We ran PET-MAD-S 1.6 (machine-learned potential) on Ag4Tl4S6TeSe (space group P1) and found that its bulk modulus is 48 GPa.
When Ti<sub>7</sub>VC<sub>4</sub> (space group R3m) is calculated with PET-OMat-S (machine-learned potential), the arithmetic mean of the Voigt and Reuss shear moduli is 60.13 GPa, the modulus of elasticity (Hill average) is 157.8 GPa, the C<sub>11</sub> is 262.8 GPa, the C<sub>12</sub> is 95.86 GPa, the C<sub>13</sub> is 64.25 GPa and the C<sub>33</sub> is 284.2 GPa.
We ran DFT (PBEsol) on a neutral Au vacancy in Rb2CuAuCl6 (space group I4/mmm) (40-atom cell) (remark: doubtful: the moment doesn't fit the electron count, so bands are partly filled on this k-mesh) and found that its net spin magnetic moment per cell is 0.750 μB and its maximum spin magnetic moment on a single atom is 0.171 μB.
We ran DFT (r2SCAN) on NiB2VO6 (space group R-3) (remark: not the ground state) and found that its maximum spin magnetic moment on a single atom is 1.653 μB.
We ran SCAN+rVV10 on Ba<sub>9</sub>Bi<sub>2</sub>AsO<sub>3</sub> (space group P-3m1) (remark: doubtful: it includes the strain energy of another functional's geometry) and found that its ΔE<sub>f</sub> is -1.72 eV atom⁻¹.
When Ga2Al2NP3 (space group P1) is calculated with LMBJ, the calculated widest DOS gap near the Fermi level E<sub>F</sub> is 1.143 eV and the calculated highest occupied to lowest unoccupied eigenvalue gap is 1.143 eV.
When I substituting for S (3-fold site) in Ag<sub>2</sub>Cr<sub>2</sub>SiS<sub>6</sub> (space group C2/m) (1 in 18) is calculated with SCAN+rVV10 (remark: not the ground state), the net spin magnetic moment per cell is 17 μB and the maximum spin magnetic moment on a single atom is 2.849 μB.
We ran r2SCAN+SOC on La<sub>3</sub>Zn<sub>2</sub>Ga (space group Cmmm) and found that its D(E) averaged from about 0.4 eV below to about 0.4 eV above E<sub>F</sub> is 0.896 states/eV per atom.